DFT results

crystal & space group & method & result \\
\hline
orthorhombic K$_2$BeP$_2$ & Cmc2$_1$ & r2SCAN+rVV10 & net moment 0.00 μB per atom \\
CuHg2InTe4 & I-42m & r2SCAN+rVV10 & calculated band gap 0.00 eV \\